First-principles data

When O₂ with 1/2 ML coadsorbed O on a single-layer Rh film on Ir(111) is calculated with PET-MAD (a learned potential), the Ea for O₂ dissociation is 0.00 eV and the O₂ dissociative adsorption energy E_ads is -3.70 eV.

We ran PET-MAD (a learned potential) on the Mo Σ13(320) GB with two B interstitials (sites 1 and 2) and found that its energy of segregation per defect is -2.50 eV, its γGB is -0.549 J m-2 and its GB excess volume is 0.332 Å.

We ran r²SCAN (our DFT code) on an oxygen adlayer on an Os(0001) slab at +4% strain with the second metal layer replaced by Ir and found that its E_ads(O) at 1/4 ML is -3.26 eV, its energy of adsorption of additional oxygen from 1/4 up to 1/2 monolayer coverage is -2.56 eV, its change in work function at a coverage of 1/4 monolayer is -0.07 eV and its O–surface stretching frequency at 1/4 ML is 467 cm-1.

We ran r²SCAN (our DFT code, on a learned potential's structure, mesh ang: 32) on a Σ3(112) grain boundary in Cu with O in hole 1 and found that its energy of segregation per defect is -0.88 eV and its γGB is -0.227 J m-2.

When Sb hopping along Si⁰-Si³⁺-O at a Si(001)/SiO2 interface, model A (entry 1: Si-Si 2.39 Å, Si-O-Si 118°) is calculated with PET-MAD (a learned potential), the net energy change on hopping is 0.559 eV and the migration energy barrier is 0.838 eV.

We ran HSE on oxygen migration along O–Si⁴⁺–O in amorphous SiO₂ under +5.0% strain (model G, site 62, Si–O–Si angles of 130° and 134°) and found that its net energy change on hopping is -0.560 eV and its migration energy barrier is 1.13 eV.

When a Σ5(210) grain boundary in Cu with S in hole 1 and S for its roomy atom is calculated with PET-MAD (a learned potential), the energy of segregation per defect is -0.996 eV and the GB excess volume is 2.79 Å.

We ran r²SCAN (VASP, four layers) on O* on Pt(111) and found that its E_ads(O) at 1/4 ML is -1.18 eV, its energy of adsorption of additional oxygen from 1/4 up to 1/2 monolayer coverage is -0.628 eV, its oxygen adsorption energy for the coverage step from 1/2 to 1 ML is 0.569 eV and its change in work function at a coverage of 1/4 monolayer is 0.09 eV.

When Al for Ge in plane 1 (site 4, with 3 Ti, 2 Ge and 1 Si as neighbours) at a contact of amorphous Ti0.50(Si,Ge)0.50 on Si0.5Ge0.5, sample 9 is calculated with HSE06 + SOC, the ΔE_seg (bulk reference) is -0.714 eV and the electron Schottky barrier shift ΔφBn is 0.185 eV.

When O on the Ru(0001)-supported Ir monolayer with an interlayer of Os (slab strained by -3.5%) is calculated with PET-MAD (a learned potential), the E_ads(O) at 1/4 ML is -2.23 eV, the energy of adsorption of additional oxygen from 1/4 up to 1/2 monolayer coverage is -1.91 eV, the oxygen adsorption energy for the coverage step from 1/2 to 1 ML is -0.479 eV and the O–surface stretching frequency at 1/4 ML is 524 cm-1.

When P for Ge in the film (site 5, with 3 Ti and 2 Si as neighbours) at a contact of amorphous Ti0.33(Si,Ge)0.67 on Si0.5Ge0.5, sample 3 is calculated with r²SCAN, the ΔV on dopant incorporation is -2.53 Å^3, the energy change remaining after removal of the dopant is 2e-05 eV and the residual volume change after dopant removal (absolute value) is 0.094 Å^3.

We ran PET-MAD (a learned potential) on O hopping along Ge(for Si⁰)-Si²⁺-O at a Si(001)/SiO2 interface, model B (entry 30: Si-Si 2.37 Å, Si-O-Si 143°) at -3.0% strain and found that its net energy change on hopping is 4.96 eV and its migration energy barrier is 5.33 eV.

We ran r²SCAN on a Σ17(410) grain boundary in Mo with its tight atom taken out and found that its energy of segregation per defect is -3.01 eV, its γGB is 2.17 J m-2, its GB excess volume is 0.259 Å and its grain boundary specific resistivity is 0.579 fΩ m².

We ran PET-MAD (a learned potential) on O hopping along Si²⁺-BH(for O)-Ge(for Si³⁺) at a Si(110)/SiO2 interface, model D (across 31: Si-O-Si 163°) and found that its formation energy with respect to the atom in crystalline silicon is -1.78 eV and its net energy change on hopping is 0.570 eV.

When a (11-22) grain boundary in Ru with S in hole 1 and its tight atom taken out is calculated with LDA (VASP, on a learned potential's structure, mesh ang: 40), the energy of segregation per defect is -1.62 eV and the γGB is 0.757 J m-2.

We ran r²SCAN on a Σ = 5 (310) coincidence-site-lattice boundary in Mo with C occupying interstitial void 3 in a 2-fold cell and found that its energy of segregation per defect is -2.54 eV, its γGB is 0.543 J m-2, its GB excess volume is 0.351 Å and its grain boundary specific resistivity is 1.007 fΩ m².